Simulation summary

At the DFT (LDA) level, Cu2TeY2 (space group P-6m2) shows an atomic volume of 21.7 A^3/atom.

According to DFT (r2SCAN), GePtV (space group P2_1/m) (+3% biaxial strain in the (100) plane) has an atomic volume of 14.8 A^3/atom.

At the hybrid DFT (HSE06) level, ordered PbS0.75Te0.25 (space group R3m) shows an atomic volume of 34.3 A^3/atom.

At the BEEF-vdW level, Ag2AuCl6Na3 (space group C2/m) shows an atomic volume of 29.6 A^3/atom.